First-principles data

At the HSE06 level, an O substitutional on P in ZB indium phosphide (charge 0, spin 1/2, about Td symmetry, nucleus: P with 4 In at 2.56 Å, 7.23 Å from the atom with the most spin, mean of 12 alike, the higher in isotropic coupling's size of 2 such) shows a local spin population from Voronoi analysis of 0.001 electrons.

According to r²SCAN+rVV10, (Mg, Zr)-codoped AlN in the rocksalt structure (8.33% and 8.33% of cation sites, respectively) (stress-free, one quasi-random Al40Mg4Zr4N48 cell) has a mean atomic charge of Al from Bader analysis of 2.54 e, a mean atomic charge of Zr from Bader analysis of 2.36 e, a mean atomic charge of Mg from Bader analysis of 1.71 e and a mean atomic charge of N from Bader analysis of -2.45 e.

According to r²SCAN+rVV10, tetragonal ZrO₂ in P42/nmc with La at 6.25% and Ge at 3.12% of the cation sites and O vacancies at 1.56% of the O sites for charge neutrality (stress-free, one quasi-random Zr29La2GeO63 cell) has a mean Born charge of lanthanum of 4.26 e, a mean Born charge of zirconium of 5.40 e, a mean Born charge of germanium of 3.83 e and a mean Born charge of oxygen of -2.68 e.

At the RPBE//r²SCAN+rVV10 level, 4H-SiC(0001), with one H on each top Si atom, after adsorbing 12.2 O per nm² (0.98 nm² cell) (remark: a rebuilt layer, which a real surface needn't reach; on the hexagonally stacked one of this polytype's two terraces; r2SCAN+rVV10 missed its lab check on level shifts) shows a shift of the vacuum level from the unmodified surface, relative to the potential deep in the slab of -2.26 eV.

According to RPBE//r²SCAN+rVV10, the reaction HF(g) → HF(surface, split or whole) on Si(110), with one H on each top Si atom, after adsorbing 3.2 HF per nm² (1.25 nm² cell) (remark: r2SCAN+rVV10 missed its lab check on metals; a rebuilt layer, which a real surface needn't reach) has a mean energy of reaction for building up this coverage from zero of -0.67 eV and a mean ΔE_rxn from 2.4 nm⁻² up to this coverage of -0.70 eV.

According to rev-vdW-DF2, atomic Cl adsorbed on Co/Si-terminated CoSi(100) precovered with 10.2 O per nm² (1.17 nm² cell) (remark: this method missed its lab check on clean surfaces; the surface itself rearranges; the layer rearranges into a lower form than its reference; the layer has a lower arrangement that the search missed; may include a further rebuilding of the surface) has a binding energy to the surface (negative if bound) of -3.76 eV and a weakening of adsorption relative to the clean surface (positive if weaker) of -0.31 eV.

At the r²SCAN on HSE06 geometries level, interstitial H next to interstitial H in alpha-Al2O3 (space group R-3c) (charge -1, spin 1/2, about C1 symmetry, nucleus: O with 4 Al at 1.88 to 1.98 Å and 1 H at 2.01 Å, 2.01 Å from the atom with the most spin) (remark: this charge is never the stable one) shows a ¹⁷O quadrupole coupling constant of 2.24 MHz and a local spin population from Voronoi analysis of 0.056 electrons.

According to LC-ωPBE-D3(BJ)/SMD//B3LYP-D4 with no outer waters, the aqueous conversion of [TaOF3(OH)(H2O)]⁻ (distorted octahedral, singlet) to [TaOF3(OH)]⁻ (square pyramidal, singlet) (balanced by liquid water) (remark: not checked against measurements) has a standard Gibbs free energy change at 25 °C of 9.8 kJ/mol.

At the harmonic transition-state theory on optB88-vdW//rev-vdW-DF2 level, the reaction Rh(CH2CHCH2)(CH2CHCH)* → Rh(CH2CHCH2)* + CH2CHCH* on Rh(111) (remark: the same calculation in rev-vdW-DF2 missed its lab check on barriers; the saddle has no imaginary mode on a rigid slab) shows a log10(k1/s⁻¹), forward step, T = 200 °C of 8.8, a log10(k1/s⁻¹), forward step, T = 300 °C of 9.6, a log10(k1/s⁻¹), forward step, T = 400 °C of 10.2 and a log10 kb (s⁻¹ per site, unit coverages) at 300 °C of 12.3.

According to r2SCAN, an O atom (bonded to 1 In, 1 Ga and 2 Zn at 1.88 to 2.35 Å) in amorphous In-Ga-Zn oxide (In:Ga:Zn = 1:2:1) (defect-free, quenched sample 3) (remark: such values missed their lab check; a learned potential made the glass) has a ¹⁷O C_Q of 1.60 MHz and an EFG tensor asymmetry of 0.78.

According to PBEsol (partly with r²SCAN force constants) + T-matrix and Boltzmann transport, Al on Ga's site in beta-Ga2O3 (space group C2/m) (tetrahedral Ga site, neutral, 1e20 defects/cm³) (remark: the same calculation in r2SCAN missed its lab check; the longest shear waves are probably too slow) has an average phonon-defect scattering rate at 1 THz of 0.047 ns⁻¹.

At the r²SCAN+rVV10 level, the reaction Si-N + NH3 → Si-NH2 + H-N of one molecule with one Si-N bond in Hf₂Si₂O₅N₂ in non-crystalline form (at one 1.78 Å bond picked for a low transition state and for a low product, with the attacked Si bonded to 3 O and 1 N, and the leaving N to 3 Si at angles of 116° and 120° to the bond, with the molecule beside it, before it reacts) (remark: a learned potential made the glass) shows a Bader charge on Si at the site of attack of 3.21 e, a q_Bader(leaving N) of -2.28 e, a QTAIM charge of the molecule's N atom of -1.38 e and a net atomic charge of the transferred H from Bader analysis of 0.44 e.

At the rev-vdW-DF2 level, the reaction N(CH3)2* → CH3NCH2* + H* on Al/Sc-terminated Al3Sc(111) shows a stretched C-H bond length in the TS geometry (bond breaking) of 1.75 Å, a rigid-slab imaginary frequency at the first-order saddle point, given as a positive number of 699 cm⁻¹, a net adsorbate charge at the transition state from Bader analysis of -1.38 e and a ZPVE correction to the forward barrier height of -0.18 eV.

At the rev-vdW-DF2//r²SCAN+rVV10 level, Mo(NMe2)4 adsorbed on amorphous SiO2 with 4.1 F per nm² (coverage 0.69 per nm², intact) (remark: not checked against measurements; one small patch, and a learned potential made the glass; the surface is metastable, as it has a lower form; at best metastable, as a reacted form is lower in r2SCAN+rVV10) shows a ΔE_ads (negative means binding) of -0.61 eV.

According to r2SCAN, an In atom (neighbours O at 2.10, 2.13, 2.19, 2.20, 2.27 and 2.37 Å; nearest metal In at 3.06 Å; 5.25 Å from the defect) at an O vacancy (charge +1; the missing O was bonded to 2 In and 1 Zn; nearest metals In at 2.1 Å, In at 2.3 Å, Zn at 2.3 Å, In at 3.0 Å and In at 3.2 Å) in amorphous In-Ga-Zn oxide (In:Ga:Zn = 2:1:3) (remark: a learned potential made the glass; this form is never the stable one in HSE06) has a s-orbital spin population in the atom's PAW sphere of 0.003 electrons, an atomic p spin population (PAW sphere) of 0.002 electrons and a d contribution to the atomic spin moment inside the PAW sphere of 0.001 electrons.

According to rev-vdW-DF2, the reaction Cu(acac)2* → Cu(acac)* + acac* on Al-terminated θ-CuAl2(001) precovered with 15.9 Al per nm² (1.83 nm² cell, acac: acetylacetonate) (remark: the saddle is mainly another motion than the bond's breaking) has a stretched Cu-O bond length in the TS geometry (bond breaking) of 2.06 Å, a rigid-slab imaginary frequency at the first-order saddle point, given as a positive number of 6 cm⁻¹, a net adsorbate charge at the transition state from Bader analysis of -2.67 e and a ZPVE correction to the forward barrier height of -0.01 eV.

At the optB88-vdW//rev-vdW-DF2 level, *CH₂N → *CH₂ + *N over Mo(111) (remark: the same calculation in rev-vdW-DF2 missed its lab check) shows a forward activation barrier from the adsorbed reactant of 0.79 eV.

At the scalar-relativistic r²SCAN level, an isolated pair of neutral Ge and Cd atoms (lowest electronic state found) (remark: the basis may hold a barely bound electron too tightly) shows a highest occupied molecular orbital (HOMO) energy at r = 0.35 Å of -0.60 eV.

According to HSE06 (relaxed in HSE06), an O vacancy occupied by two H in amorphous In-Ga-Zn oxide with In:Ga:Zn = 1:1:4 (remark: a learned potential made the glass; not checked against measurements) has a standard deviation over sites of the lowest single-jump migration barrier (two metal–H to one metal–H plus OH, charge 0) of 0.18 eV and a standard deviation of the minimum single-jump activation energy across sites (H hopping among metals, charge 0) of 0.48 eV.

At the optB88-vdW//r²SCAN+rVV10 level, the reaction [C4H9S]* + MoCp2H2 → H* + [C4H9S]MoH(C5H5)2 (MoCp2H2 = bis(cyclopentadienyl)dihydridomolybdenum) at a full inhibitor layer of butanethiol (bound by BuSH → C4H9S* + ½ H2; 5.6 per nm²), less one molecule per cell, on TiN (100), bare (1.78 nm² cell) (remark: not checked against measurements; a higher saddle may lie on the way; from a constrained structure, not a true saddle; the reference layer relaxed to a lower form) shows a ΔETS (vs. separated reactants) of 2.16 eV and a reaction barrier from the adsorbed state of 2.82 eV.

At the HSE06 on r²SCAN geometries level, SiGe (F-43m) with Al on 3.7% of the Ge sites (8.7×10²⁰ cm⁻³) (ordered alloy, periodic array of neutral dopants, at the undoped r2SCAN lattice, no spin-orbit coupling) (remark: not checked against measurements) shows a free-hole-to-acceptor ratio p/NA of 1 and a computed band gap of the pristine host of 1.100 eV.

According to PBEsol on HSE06 geometries, an Al antisite on the N site in wurtzite aluminum nitride (space group P6₃mc) (charge +1, spin 3/2, about C3v symmetry, nucleus: Al with 4 N at 1.88 to 2.12 Å and 4 Al at 2.39 to 2.61 Å, 2.39 Å from the atom with the most spin) (remark: the isotropic part lacks core polarization) has an isotropic ²⁷Al HFCC of 8.88 MHz and a ²⁷Al dipolar hyperfine coupling b (A∥ = a_iso + 2b) of 5.37 MHz.

According to ωB97M-V/C-PCM//B3LYP-D4 with no outer waters, the complexation equilibrium [SnF₂(H₂O)₄]²⁺ + F⁻ ⇌ [SnF₃(H₂O)₃]⁺ + H₂O in water (remark: the same calculation in ωB97M-V/SMD missed its lab check) has a log K for binding at 25 °C of 33.3.

At the B2GP-PLYP-D3(BJ)//ωB97X-D3(BJ) level, gaseous SO2Cl2 (name: sulfuryl chloride) shows an electron affinity E(optimized neutral) − E(optimized anion) of 2.81 eV.